Task: estimate the RPBE result for a F-for-O substitution in ReO3-type tungstic oxide (site fraction 1/24) (remark: doubtful: it includes the strain energy of another functional's geometry).
Answer: substitutional energy -1.60 eV

Q: What does MACE-MPA-0 (machine-learned potential) give for a Cu-for-Co substitution in MoCo2 [Fd-3m] (site fraction 1/16)?
A: The substitutional energy is 0.48 eV.

Q: What does PET-OMAD-S (machine-learned potential) give for a W-for-Ti substitution in TiCo2NiSi5 [Imm2] (site fraction 1/4)?
A: The substitutional energy is 1.31 eV.

Task: estimate the r2SCAN+D3(BJ) result for Te substituting for As (site 2 of 5) in Al6As5Sb [P3m1] (1 in 20) (remark: doubtful: it includes the strain energy of another functional's geometry).
Answer: substitutional energy 1.40 eV

Task: estimate the r2SCAN meta-GGA result for a Bi-for-Pt substitution (next to 6 Se) in PtSSe [P3m1] (site fraction 1/8) (remark: doubtful: it includes the strain energy of another functional's geometry).
Answer: substitutional energy 1.67 eV

Task: estimate the SevenNet-0+D3(BJ) (machine-learned potential) result for a Sb-for-Te substitution (next to 3 Ga) in ordered In0.5Ga0.5Se0.5Te0.5 [P3m1] (site fraction 1/8).
Answer: substitutional energy 0.72 eV

Task: estimate the DFT (PBE) result for a Si-for-B substitution in behierite (BTaO4) (site fraction 1/6) (remark: doubtful: it includes the strain energy of another functional's geometry).
Answer: substitutional energy 1.99 eV

Task: estimate the DFT (PBEsol) result for a Ga-for-Ge substitution (site 3 of 9) in ordered Sn0.25Ge0.75 [P3m1] (site fraction 1/27).
Answer: substitutional energy -0.10 eV

Task: estimate the rSCAN result for an Al-for-Si substitution in Si4GeC3 [P-43m] (site fraction 1/16) (remark: doubtful: it includes the strain energy of another functional's geometry).
Answer: substitutional energy 0.25 eV

Task: estimate the PBE+SOC result for an As-for-Si substitution (site 2 of 5) in SnSi5 [P3m1] (site fraction 1/20).
Answer: substitutional energy 0.34 eV

Task: estimate the r2SCAN+SOC result for Se substituting for P in Ga2NP [P3m1] (1 in 9) (remark: doubtful: it includes the strain energy of another functional's geometry).
Answer: substitutional energy 0.05 eV

Task: estimate the SevenNet-l3i5 (machine-learned potential) result for a F-for-O substitution (site 3 of 5) in titania [C2] (site fraction 1/16).
Answer: substitutional energy -0.23 eV

Q: What does rSCAN give for a Cr-for-Fe substitution in iron thioindate [I4_1/amd] (site fraction 1/4) (remark: doubtful: it includes the strain energy of another functional's geometry)?
A: The substitutional energy is -0.23 eV.

Q: What does DFT (PBEsol) give for a Sn-for-Si substitution (site 5 of 7) in MoCoNi3Si7 [R3m] (site fraction 1/21) (remark: doubtful: it relaxed to a cell whose proportions differ from the given one's by over 8%)?
A: The substitutional energy is 1.23 eV.

Q: What does PET-MAD-S 1.6 (machine-learned potential) give for an Ir-for-Ru substitution in TaRu2Al [P4/mmm] (site fraction 1/16)?
A: The substitutional energy is -0.27 eV.

Task: estimate the PET-MAD-S 1.6 (machine-learned potential) result for a Sb-for-Ge substitution in ordered WGe0.5Si1.5 [P2/m] (site fraction 1/4).
Answer: substitutional energy 1.85 eV

Task: estimate the r2SCAN+rVV10 result for an Al-for-Ga substitution (4-fold site) in Ga4SnO8 [C2/m] (site fraction 1/8) (remark: doubtful: it includes the strain energy of another functional's geometry).
Answer: substitutional energy -2.99 eV

Q: What does SevenNet-l3i5 (machine-learned potential) give for S substituting for N (site 3 of 8) in SnGeSi4N8 [Pm] (1 in 16)?
A: The substitutional energy is 2.43 eV.

Q: What does PET-OMAD-S (machine-learned potential) give for As substituting for Ge in Sn5Ge3 [P-43m] (1 in 12)?
A: The substitutional energy is -0.05 eV.

Q: What does rSCAN give for Ag substituting for Hg in Cd3HgS4 [Amm2] (1 in 4) (remark: doubtful: it includes the strain energy of another functional's geometry)?
A: The substitutional energy is 1.03 eV.

Task: estimate the r2SCAN meta-GGA result for an O-for-N substitution in δ-tungsten mononitride (site fraction 1/18).
Answer: substitutional energy -0.60 eV

Task: estimate the SevenNet-l3i5 (machine-learned potential) result for a Zn-for-Hg substitution in defect chalcopyrite mercury gallium sulfide [I-4] (site fraction 1/5).
Answer: substitutional energy -1.27 eV

Task: estimate the optB88-vdW result for an Ag-for-Mg substitution in ordered Mg0.5Zn0.5O [P-4m2] (site fraction 1/8) (remark: doubtful: it includes the strain energy of another functional's geometry).
Answer: substitutional energy 6.57 eV

Q: What does SCAN give for an Al-for-Ge substitution (next to 1 Ge and 3 Si) in ordered Ge0.75Si0.25 [P6_3mc] (-1.6% biaxial strain in the (0001) plane, 1/24 doping) (remark: doubtful: it includes the strain energy of another functional's geometry)?
A: The substitutional energy is 0.45 eV.

Task: estimate the RPBE result for In substituting for Si in SiGe [P-6m2] (1 in 18) (remark: doubtful: it includes the strain energy of another functional's geometry).
Answer: substitutional energy 0.95 eV

Task: estimate the DFT (PBEsol) result for a Hg-for-Al substitution (site 1 of 2) in ordered In0.25Ga0.25Al0.5Sb [Pm] (site fraction 1/8) (remark: doubtful: it includes the strain energy of another functional's geometry).
Answer: substitutional energy 0.69 eV

Task: estimate the SevenNet-0 (machine-learned potential) result for Ta substituting for Nb (next to 4 C and 1 N) in Nb2Cr2CN [P4mm] (1 in 8).
Answer: substitutional energy -0.22 eV

Q: What does DFT (PBEsol) give for a Fe-for-Mn substitution in manganese diboride [P6/mmm] (site fraction 1/8)?
A: The substitutional energy is 0.72 eV.

Q: What does PET-OMat-S (machine-learned potential) give for a Zr-for-Hf substitution in HfNi3 [P6_3/mmc] (site fraction 1/6)?
A: The substitutional energy is 0.24 eV.

Q: What does DFT (PBE) give for an In-for-Si substitution in ordered MgGe0.5Si0.5O3 [R3] (site fraction 1/4) (remark: doubtful)?
A: The substitutional energy is 6.16 eV.

Task: estimate the DFT (PBE) result for an As-for-Se substitution in Sn3SeTe2 [P-3m1] (-0.75% biaxial strain in the (0001) plane (cubic {111}), 1 in 4 substituted).
Answer: substitutional energy 0.76 eV

Task: estimate the DFT (PBE) result for an Ag-for-Zn substitution in ordered Cd0.75Zn0.25Se [P-43m] (site fraction 1/4) (remark: doubtful: it includes the strain energy of another functional's geometry).
Answer: substitutional energy 1.83 eV